{"formula": "BiAlS", "sg": "C2/m", "xc": "r2SCAN+rVV10", "single-layer thickness (outermost atoms, center to center) [Å]": 2.83, "bulk layer spacing d [Å]": 5.88, "d_min (interlayer, atom to atom) [Å]": 3.89}
{"formula": "NbOF3", "sg": "Aem2", "xc": "r2SCAN+rVV10", "single-layer thickness (outermost atoms, center to center) [Å]": 3.64, "bulk layer spacing d [Å]": 4.05, "d_min (interlayer, atom to atom) [Å]": 2.68}
{"formula": "Te2Se", "sg": "R3m", "xc": "r2SCAN+rVV10", "single-layer thickness (outermost atoms, center to center) [Å]": 3.45, "lattice strain on going from bulk to free-standing monolayer [%]": -0.2, "bulk layer spacing d [Å]": 6.49, "d_min (interlayer, atom to atom) [Å]": 3.82}
{"formula": "Ba3Ir", "sg": "Cmmm", "xc": "r2SCAN+rVV10", "single-layer thickness (outermost atoms, center to center) [Å]": 4.05, "bulk layer spacing d [Å]": 7.02, "d_min (interlayer, atom to atom) [Å]": 4.31}